GaZrS (P4/nmm) by DFT-r2SCAN -> plasma frequency 4.57 eV, rms Fermi velocity 5.72 ×10⁵ m/s, resistivity times mean free path 17.7 ×10⁻¹⁶ Ω m², lowest plasma frequency 1.20 eV, highest plasma frequency 5.53 eV, resistivity times mean free path along best axis 12.3 ×10⁻¹⁶ Ω m²
TiCrSi (P-62m) by DFT-r2SCAN -> plasma frequency 1.44 eV, rms Fermi velocity 1.99 ×10⁵ m/s, resistivity times mean free path 56.4 ×10⁻¹⁶ Ω m², lowest plasma frequency 1.12 eV, highest plasma frequency 1.93 eV, resistivity times mean free path along best axis 37.1 ×10⁻¹⁶ Ω m²